monoclinic Ga₂O₃, Se_O center, 4i Wyckoff site, 3 Ga neighbours, mean distance 1.91 Å, chemical potentials set to the elemental phases by rev-vdW-DF2 with HSE06 band edges (remark: not checked against measurements) → defect formation energy at mid-gap 4.50 eV, q minimizing the formation energy E_f(q) at EF = Eg/2 above the VBM 0.00 e
zinc-blende SeZn, F_Se center, each chemical potential set to the energy per atom of the pure element by rev-vdW-DF2 with HSE06 band edges (remark: not checked against measurements) → defect formation energy at mid-gap -1.16 eV, q minimizing the formation energy E_f(q) at EF = Eg/2 above the VBM 1 e
tungstenite (S₂W) (P6₃/mmc), Be_W center, each chemical potential set to the energy per atom of the pure element by hybrid DFT (HSE06) (remark: a lower state may be missing; a hybrid suits this metal reservoir poorly; not checked against measurements) → defect formation energy at mid-gap 4.39 eV, q minimizing the formation energy E_f(q) at EF = Eg/2 above the VBM -1 e, formation energy E_f of the defect with charge -1 for a Fermi level at the top of the valence band 5.18 eV, formation energy E_f of the defect with charge -2 for a Fermi level at the top of the valence band 6.22 eV
cadmoselite (CdSe), P_Se center, each chemical potential set to the energy per atom of the pure element by hybrid DFT (HSE06) (remark: a lower state may be missing; not checked against measurements) → defect formation energy at mid-gap 2.24 eV, q minimizing the formation energy E_f(q) at EF = Eg/2 above the VBM -1 e, formation energy E_f of the defect with charge +3 for a Fermi level at the top of the valence band 1.94 eV, formation energy E_f of the defect with charge +1 for a Fermi level at the top of the valence band 2.25 eV, formation energy E_f of the defect with charge 0 for a Fermi level at the top of the valence band 2.57 eV, formation energy E_f of the defect with charge -1 for a Fermi level at the top of the valence band 3.03 eV
HfO₄Zr (Cmmm), C_Hf center, each chemical potential set to the energy per atom of the pure element by hybrid DFT (HSE06) (remark: a hybrid suits this metal reservoir poorly; not checked against measurements) → defect formation energy at mid-gap 9.52 eV, q minimizing the formation energy E_f(q) at EF = Eg/2 above the VBM 0.00 e, formation energy E_f of the defect with charge +4 for a Fermi level at the top of the valence band 5.87 eV, formation energy E_f of the defect with charge 0 for a Fermi level at the top of the valence band 9.52 eV, formation energy E_f of the defect with charge -2 for a Fermi level at the top of the valence band 18.16 eV
rutile (O₂Ti), C_O center, each chemical potential set to the energy per atom of the pure element by hybrid DFT (HSE06) (remark: an unsure finite-size correction; not checked against measurements) → defect formation energy at mid-gap -0.42 eV, q minimizing the formation energy E_f(q) at EF = Eg/2 above the VBM 6 e, formation energy E_f of the defect with charge +6 for a Fermi level at the top of the valence band -10.64 eV
zinc-blende GeSi (F4̄3m), La_Si center, each chemical potential set to the energy per atom of the pure element by rev-vdW-DF2 with HSE06 band edges (remark: not converged with the cell's size; not checked against measurements) → defect formation energy at mid-gap 1.67 eV, q minimizing the formation energy E_f(q) at EF = Eg/2 above the VBM -1 e
c-Si, Cuᵢ center, each chemical potential set to the energy per atom of the pure element by r²SCAN with HSE06 band edges (remark: a lower state may be missing) → defect formation energy at mid-gap 1.44 eV, q minimizing the formation energy E_f(q) at EF = Eg/2 above the VBM 1 e
CuAu-ordered AlAs₂Ga (P4̄m2), Ag_Al center, ordered structure, atoms exchanged with the bulk elements by r²SCAN with HSE06 band edges (remark: not checked against measurements) → defect formation energy at mid-gap 2.77 eV, q minimizing the formation energy E_f(q) at EF = Eg/2 above the VBM -1 e
hexagonal BN, Ga_B center, each chemical potential set to the energy per atom of the pure element by rev-vdW-DF2 with HSE06 band edges (remark: not converged with the cell's size; not checked against measurements) → defect formation energy at mid-gap 4.54 eV, q minimizing the formation energy E_f(q) at EF = Eg/2 above the VBM 0.00 e
wurtzite BeO (P63mc), In on Be's site, with the pure elements as reservoirs by r²SCAN with HSE06 band edges (remark: not converged with the cell's size; not checked against measurements) → defect formation energy at mid-gap 7.18 eV, q minimizing the formation energy E_f(q) at EF = Eg/2 above the VBM 1 e
4H-CSi, Sb_C center, 2b site, 4 Si neighbours, mean distance 1.88 Å, μi = μi(elemental phase) by hybrid DFT (HSE06) (remark: not checked against measurements) → defect formation energy at mid-gap 6.79 eV, q minimizing the formation energy E_f(q) at EF = Eg/2 above the VBM 1 e, formation energy E_f of the defect with charge +1 for a Fermi level at the top of the valence band 5.22 eV, formation energy E_f of the defect with charge 0 for a Fermi level at the top of the valence band 8.17 eV
α-As₂Te₃ (C2/m), C_As center, 4i Wyckoff site, 3 Te neighbours, mean distance 2.67 Å, chemical potentials set to the elemental phases by rev-vdW-DF2 with HSE06 band edges (remark: a lower state may be missing; not checked against measurements) → defect formation energy at mid-gap 3.55 eV, q minimizing the formation energy E_f(q) at EF = Eg/2 above the VBM 1 e
monoclinic HfO₂, Re_Hf center, each chemical potential set to the energy per atom of the pure element by hybrid DFT (HSE06) (remark: a hybrid suits this metal reservoir poorly; not checked against measurements) → defect formation energy at mid-gap 7.63 eV, q minimizing the formation energy E_f(q) at EF = Eg/2 above the VBM 1 e, formation energy E_f of the defect with charge +3 for a Fermi level at the top of the valence band 1.75 eV, formation energy E_f of the defect with charge +2 for a Fermi level at the top of the valence band 2.93 eV, formation energy E_f of the defect with charge +1 for a Fermi level at the top of the valence band 4.79 eV, formation energy E_f of the defect with charge 0 for a Fermi level at the top of the valence band 7.75 eV
cubic La₂O₃ (Ia3̄), Hᵢ center, each chemical potential set to the energy per atom of the pure element by hybrid DFT (HSE06) (remark: a lower state may be missing; not checked against measurements) → defect formation energy at mid-gap -0.33 eV, q minimizing the formation energy E_f(q) at EF = Eg/2 above the VBM 1 e, formation energy E_f of the defect with charge +1 for a Fermi level at the top of the valence band -2.81 eV
ceria (CeO2) (Fm-3m), Sc on Ce's site, with the pure elements as reservoirs by rev-vdW-DF2 with HSE06 band edges (remark: not checked against measurements) → defect formation energy at mid-gap 2.21 eV, q minimizing the formation energy E_f(q) at EF = Eg/2 above the VBM -1 e